DFT results

Cu3AlGa2S6 (space group C2/m, #12)
functional: LDA+U
mixing enthalpy with respect to R-3m CuGaS2 and R-3m CuAlS2: 1.289 meV atom⁻¹